First-principles data

- bixbyite In₂O₃ (Ia3̄, #206), Mg–vacancy complex (MgIn–VIn), lowest-energy configuration for each charge state: HSE06 (remark: the pair may not be bound; an unsure charge correction; its two charges lie on unlike sites or axes; not checked against measurements) pressure dependence of the (-1/-3) level above E_V, d(E_T − E_V)/dP 21 meV/GPa, pressure coefficient of the energy separation from the (-1/-3) level up to the CBM 16 meV/GPa
- low quartz (SiO₂), Ga–K complex (Ga(Si)–Kᵢ), lowest-energy configuration for each charge state: HSE06 (remark: depends on the cell's size; not checked against measurements) pressure dependence of the (+1/0) level above E_V, d(E_T − E_V)/dP 37 meV/GPa, pressure coefficient of the energy separation from the (+1/0) level up to the CBM 68 meV/GPa